Ru(0001) with one hcp-bound O atom per four top-layer Ru atoms (2×2 periodicity), surface Ru atom (bonded to O and 9 Ru, and to C and W of the adsorbate; 1.1 Å below the adsorbate-free surface's top heavy atom; one of 2 alike) beside reacted W(CO)6 (split into C5O5W (on Ru) and CO (on Ru)), 0.99 nm⁻² coverage
functional: RPBE ΔSCF on r²SCAN+rVV10 geometries
remark: its lab check passed, but had no case like this; other products may be lower
Ru 3d5/2 core-level binding energy relative to E$_{F}$ (calibrated against one experimental peak): 280.05 eV
Ru 3d5/2 CLS relative to the substrate component: 0.05 eV